| compound | symmetry | case | method | remark | result |
|---|---|---|---|---|---|
| CrAlB | P2/m | - | PET-OMat-S (machine-learned potential) | - | cell volume per atom 11.7 Å^3/atom |
| BiPd₅As | P4/mmm | - | r2SCAN | - | a-axis length 4.062 angstrom; lattice constant c 7.232 angstrom |
| Ga₄YbMg | P-6m2 | Ca(Yb), 1/6 substitution | r2SCAN | doubtful | ΔE_sub 0.35 eV |
| ZnNi₄Y₂As₃ | P-4m2 | - | HSE06 | - | near-Fermi-level density of states (DOS, window half-width ≈ 0.4 eV) 0.357 states/eV per atom |
| Be₈S₇O | Imm2 | - | PBEsol | - | direction-averaged hole mass mh (harmonic mean) 0.725 m0; highest zone-center phonon frequency of the computed cell 695.4 cm-1; median of the optical transition energies 7.340 eV; mixing enthalpy with respect to P42/mnm BeO and P42/mnm BeS 96.06 meV atom⁻¹ |
| Ga3NPSb | P3m1 | (11-20) surface, 5.6 Å film | r2SCAN+SOC | - | electron affinity χ 4.37 eV |
| Al₂Ag₂TeSe₃ | Fmm2 | - | HSE06 | - | shear modulus (VRH average) 18.56 GPa; Hill Young's modulus EH 49.82 GPa; mixing enthalpy with respect to P-4m2 AgAlSe₂ and P-4m2 AgAlTe₂ 9.456 meV atom⁻¹; VRH Poisson's ratio 0.342; polycrystalline longitudinal sound velocity 3.917 km/s; transverse acoustic velocity vT in polycrystalline form 1.918 km/s |
| Cu₄Ag₄Pt₅Ru | P1 | - | HSEsol | - | theoretical E_gap 0.00 eV |